Computed values

Th5Sc3 in P4/mmm, no. 123 was studied in r2SCAN, where its reflectance (450 nm) equals 76 %, its reflectance (550 nm) equals 73 %, its reflectance (633 nm) equals 72 % and its reflectance (650 nm) equals 72 %. Within r2SCAN+rVV10, CsTl2TeSe in P21/m, no. 11 is found to have a reflectance (450 nm) of 29 %, a reflectance (550 nm) of 26 %, a reflectance (633 nm) of 28 % and a reflectance (650 nm) of 28 %. LuU4O4S5 in I4/mmm was studied in r2SCAN, where its reflectance (450 nm) equals 25 %, its reflectance (550 nm) equals 23 %, its reflectance (633 nm) equals 20 % and its reflectance (650 nm) equals 19 %. Within r2SCAN, Hf4Rh2In5 in P2/m is found to have a reflectance (450 nm) of 51 %, a reflectance (550 nm) of 53 %, a reflectance (633 nm) of 58 % and a reflectance (650 nm) of 58 %. Within r2SCAN, CaLaPdPt in Amm2, no. 38 is found to have a reflectance (450 nm) of 46 %, a reflectance (550 nm) of 46 %, a reflectance (633 nm) of 45 % and a reflectance (650 nm) of 45 %. Within r2SCAN, D1a MoNi4 is found to have a reflectance (450 nm) of 69 %, a reflectance (550 nm) of 69 %, a reflectance (633 nm) of 67 % and a reflectance (650 nm) of 66 %. LaHf2Rh2 in I4/mmm, no. 139 was studied in r2SCAN, where its reflectance (450 nm) equals 48 %, its reflectance (550 nm) equals 51 %, its reflectance (633 nm) equals 53 % and its reflectance (650 nm) equals 53 %. Within r2SCAN, Ca2Rh5AlB2 in P4/mbm, no. 127 is found to have a reflectance (450 nm) of 42 %, a reflectance (550 nm) of 47 %, a reflectance (633 nm) of 46 % and a reflectance (650 nm) of 46 %. Within r2SCAN, AgInGa4 in C2/m, no. 12 is found to have a reflectance (450 nm) of 83 %, a reflectance (550 nm) of 83 %, a reflectance (633 nm) of 82 % and a reflectance (650 nm) of 82 %. Ca2Ag4Al5 in Fmmm, no. 69 was studied in r2SCAN, where its reflectance (450 nm) equals 59 %, its reflectance (550 nm) equals 58 %, its reflectance (633 nm) equals 59 % and its reflectance (650 nm) equals 59 %. Within r2SCAN, Y2Al2Ge3 in C2/m, no. 12 is found to have a reflectance (450 nm) of 48 %, a reflectance (550 nm) of 48 %, a reflectance (633 nm) of 49 % and a reflectance (650 nm) of 49 %. Within r2SCAN, Mo3Rh5 in Cmmm, no. 65 is found to have a reflectance (450 nm) of 69 %, a reflectance (550 nm) of 69 %, a reflectance (633 nm) of 71 % and a reflectance (650 nm) of 71 %.